First-principles data

According to HSEsol, In3AlF6 [Immm, #71] has a theoretical band gap of 3.45 eV. At the HSE06 level, KCdAs [P4/nmm, #129] shows a theoretical least direct gap of 0.91 eV and a theoretical band gap with spin-orbit coupling of 0.80 eV. According to r2SCAN, SrSc3HfInCON [Cmcm, #63] has a volume of 17.6 Å³/atom. According to r2SCAN, Li3Ti3Ta5Ir8Si8 [Amm2, #38] has a shear modulus of 97 GPa and a Young's modulus of 252 GPa. According to r2SCAN+rVV10, CoCu2GaSb2 [I212121, #24] has a bulk modulus of 106 GPa. According to r2SCAN, a (100) slab of CoSbSe [P213, #198] (remark: on (100), next to Co) has an energy of H2's fragments side by side in r2SCAN of 0.11 eV. According to r2SCAN, MgSiO3 post-perovskite [Cmcm] has an energy of formation of -2.82 eV/atom. When MgSiO3 (enstatite, Pbca) is measured, the formation enthalpy is -1548.9 kJ/mol (298 K). According to HSE06+D3, ScAlTeS2 [C2/m] has a net moment of 0.00 μB/atom.